Computed values

Compound	Space group	Theory	Result
hexagonal Sr2Pd3Ag	P63/mmc	r²SCAN	interband ε2 at 3 eV 11; interband ε2 at 5 eV 4.1
monoclinic Ta3CS3	P21/m	HSE	computed fundamental gap including spin–orbit effects 0.00 eV
monoclinic Sr3Cr2HfO9	C2	r2SCAN+U	conduction-band effective mass 4° off the bc-plane normal 14 mₑ; electron effective mass along b 17 mₑ
Cs2Li2TiO4	P-1	GW (G0W0@r2SCAN)	computed Eg^dir 6.63 eV; spectral weight of the quasiparticle peak at the VBM 0.76; Z factor at the conduction band edge 0.84; computed fundamental gap including spin–orbit effects 6.51 eV; computed lowest direct bandgap including spin-orbit interaction 6.62 eV
Mg4MnTe4Se	I-4	r2SCAN+rVV10	in-plane (ab) electron effective mass 1.3 mₑ; electron effective mass along the c axis 1.7 mₑ
monoclinic AcRe2O8Br	C2/m	r²SCAN	mean atomic volume 22.4 Å^3/atom
tetragonal ZnIn4	I4/mmm	r²SCAN	mean Bader effective charge QB of Zn -0.09 e; mean Bader effective charge QB of In 0.02 e
cobalt ludwigite (Co3O2(BO3))	-	r2SCAN+U	saturation magnetization 0.42 T